DFT results

- Ca4Mn3AlO10 (Pm): r2SCAN+U shifted to the HSE06 gap calculated onset above band gap 0.62 eV, onset of direct absorption at 10 per μm 2.81 eV, direct absorption at 589 nm 0.29 per μm, efficiency of an ideal solar cell 0.5 μm thick by direct absorption 12.5 %
- AgRhO3 (Pmma): DFT-r2SCAN electrons per atom (filled shells, Ag 4d) 9.5, band centre from the Fermi level (filled shells, Ag 4d) -3.18 eV, electrons per atom (filled shells, Rh 4d) 6.9, band centre from the Fermi level (filled shells, Rh 4d) -3.31 eV, electrons per atom (filled shells, O 2p) 4.8, band centre from the Fermi level (filled shells, O 2p) -3.97 eV
- Tb7CoI12 (R-3): r2SCAN+rVV10 field gradient Vzz (Co) -0.65 ×10²¹ V/m², field gradient's asymmetry (Co) 0.00, quadrupole coupling size (Co) 6.63 MHz, highest NQR line (Co) 1.42 MHz
- LaYAu3 (Cmcm): DFT-r2SCAN elastic constant (C11) 92.2 GPa, elastic constant (C12) 49.3 GPa, elastic constant (C13) 71.9 GPa, elastic constant (C22) 139 GPa, elastic constant (C23) 100 GPa, elastic constant (C33) 126 GPa
- ZnMnP2O7 (P-1): r2SCAN+U shifted to the HSE06 gap refractive index at long wavelengths 1.68, electronic permittivity 2.83, refractive index at 589 nm 1.70, birefringence at long wavelengths 0.028, birefringence at 589 nm 0.029, Abbe number 67
- Zr5NbN6 (C2/m): DFT-r2SCAN permittivity at 633 nm (ε1) -17, permittivity at 633 nm (ε2) 4.6
- YAuSnS3 (Cmcm): DFT-r2SCAN mean electron effective mass 0.45 m_e
- LaZr2Pd9 (P4/mmm): DFT-r2SCAN bulk modulus 157 GPa
- Co3Ir (Pmm2), 193Ir Mössbauer parameters: DFT-r2SCAN isomer shift against Ir metal (Ir) 0.98 mm/s
- Ba3GeN (C2/m): r2SCAN+rVV10 mean Bader charge (Ba) 1.16 e, mean Bader charge (Ge) -1.65 e, mean Bader charge (N) -1.84 e
- Ba2Cu3As4 (Ibam): DFT-r2SCAN calculated band gap 0.00 eV
- Ba14Sn3As12 (R3): DFT-HSE06 calculated band gap 1.52 eV
- LaIr2GeP (P4/nmm): DFT-r2SCAN mean interband ε2 from 800 to 2500 nm 26
- HfZrTi2N4 (P2/m): DFT-r2SCAN colour CIELAB (L*) 90, colour CIELAB (a*) -3, colour CIELAB (b*) 29, colour CIELAB (C*) 29
- Ba2FeInO5 (Imma): r2SCAN+U mean Bader charge (Ba) 1.56 e, mean Bader charge (Fe) 1.72 e, mean Bader charge (In) 1.93 e, mean Bader charge (O) -1.35 e
- NiCu2Ga8 (C2/m): DFT-r2SCAN mean Bader basin volume (Ni) 13.9 Å³, mean Bader basin volume (Cu) 14.4 Å³, mean Bader basin volume (Ga) 16.0 Å³